{"formula": "rhombohedral PbSnTe₂", "sg": "No. 166", "xc": "DFT (PBEsol)", "enthalpy of formation [eV/atom]": -0.33}